First-principles data

ordered Ge₀.₂₅Si₀.₇₅ (P4̄m2), germanium-site tantalum (Ta_Ge), alloy with an ordered atomic arrangement by DD-RSH-CAM => d_min(Ta–Si), q = +1 2.46 angstrom, Ta displacement from the ideal lattice site, charge state +1 0.85 angstrom, d_min(Ta–Si), q = 0 2.50 angstrom, Ta displacement from the ideal lattice site, charge state 0 0.08 angstrom, d_min(Ta–Si), q = -1 2.48 angstrom, Ta displacement from the ideal lattice site, charge state -1 0.03 angstrom